{"compound": "rock-salt RbBr", "method": "AFQMC on the volume (against r2SCAN+rVV10)", "correction by AFQMC to the volume [%]": -0.8}
{"compound": "ScLiSi2O6 clinopyroxene", "space_group": "C2/c", "method": "AFQMC on the volume (against r2SCAN)", "correction by AFQMC to the volume [%]": -0.7}